Calculated properties

Ru(0001), with a quarter layer of O in hcp hollows (2×2), C atom (bonded to 3 C and Hf; one of 2 alike) of intact adsorbed Hf(MeCp)2Me(OMe), coverage 0.57 per nm² | r2SCAN on r2SCAN+rVV10 geometries (remark: at best metastable, as a reacted form is lower) | ground-state Bader charge of C: -0.14 e | q$_{Bader}$(C) with the core hole (hole charge included): -1.25 e | Bader electrons gained by the adsorbate upon core-hole creation (overestimates the charge transfer): 0.49
clean (110) surface of RuAl, C atom (bonded to 2 C, and to Ru of the surface) of intact adsorbed dicobalt hexacarbonyl tert-butylacetylene, at a coverage of 1.00/nm² | r2SCAN on r2SCAN+rVV10 geometries (remark: partly dissociated, with a bond stretched by over 18%; at best metastable, as a reacted form is lower) | ground-state Bader charge of C: -0.24 e | q$_{Bader}$(C) with the core hole (hole charge included): -1.09 e | Bader electrons gained by the adsorbate upon core-hole creation (overestimates the charge transfer): 1.10
clean C54-TiSi$_{2}$(001) slab, C atom (in C6H18HfN3; bonded to 3 H and N; C-N 1.45 Å) of reacted HfCp(NMe2)3 (split into C6H18HfN3 (on Si and Ti) and C5H5 (on Ti)), at a coverage of 0.64/nm² | r2SCAN on r2SCAN+rVV10 geometries (remark: the thin slab distorts; the surface is metastable, as it has a lower form; other products may be lower; the hole is probably overscreened in this small cell; a charge-transfer final state, so the main line may lie higher) | q$_{Bader}$(C) with the core hole (hole charge included): -0.77 e | Bader electrons gained by the adsorbate upon core-hole creation (overestimates the charge transfer): 0.84
MgO with a hydroxylated (111) face carrying bridging OH at an areal density of 13.1 nm⁻², C atom (bonded to 2 H, C and Zn; one of 2 alike) of intact adsorbed ZnEt2, at a coverage of 1.09/nm² | r2SCAN on r2SCAN+rVV10 geometries | ground-state Bader charge of C: -0.30 e | q$_{Bader}$(C) with the core hole (hole charge included): -1.12 e | Bader electrons gained by the adsorbate upon core-hole creation (overestimates the charge transfer): 0.11 | initial-state C 1s CLS range over like atoms (max − min): 0.10 eV
clean (10$\bar{1}$0) surface of AlN, C atom (bonded to 2 H, C and Ga; one of 2 alike) of intact adsorbed GaEt3, at a coverage of 1.08/nm² | r2SCAN on r2SCAN+rVV10 geometries (remark: at best metastable, as a reacted form is lower) | ground-state Bader charge of C: -0.37 e | q$_{Bader}$(C) with the core hole (hole charge included): -1.16 e | Bader electrons gained by the adsorbate upon core-hole creation (overestimates the charge transfer): 0.17 | initial-state C 1s CLS range over like atoms (max − min): 0.12 eV
amorphous Al$_{2}$O$_{3}$ surface at a coverage of 7.2 OH per nm², C atom (in a molecule with no bond to the surface; bonded to H, 2 C and Mo; one of 12 alike) of intact adsorbed Mo(C6H6)2, at a coverage of 0.90/nm² | r2SCAN on r2SCAN+rVV10 geometries (remark: one small patch, and a learned potential made the glass; the surface is metastable, as it has a lower form) | ground-state Bader charge of C: -0.11 e | q$_{Bader}$(C) with the core hole (hole charge included): -1.28 e | Bader electrons gained by the adsorbate upon core-hole creation (overestimates the charge transfer): 0.07 | initial-state C 1s CLS range over like atoms (max − min): 0.19 eV
bare β-Si3N4(0001), C atom (bonded to 3 C and N; C-C 1.53 Å, C-N 1.56 Å) of intact adsorbed SiH2(NHtBu)2, coverage 0.67 per nm² | r2SCAN on r2SCAN+rVV10 geometries (remark: the surface is metastable, as it has a lower form; partly dissociated, with a bond stretched by over 18%; at best metastable, as a reacted form is lower) | ground-state Bader charge of C: 0.28 e | q$_{Bader}$(C) with the core hole (hole charge included): -0.74 e | Bader electrons gained by the adsorbate upon core-hole creation (overestimates the charge transfer): 0.16
hydroxyl-covered m-HfO$_{2}$($\bar{1}$11) with terminal OH at 2.3/nm², bridging OH at 2.3/nm² and H$_{2}$O at 2.3/nm², C atom (bonded to O and Mo; one of 6 alike) of intact adsorbed Mo(CO)6, at a coverage of 0.76/nm² | r2SCAN on r2SCAN+rVV10 geometries | ground-state Bader charge of C: 0.94 e | initial-state C 1s CLS range over like atoms (max − min): 0.25 eV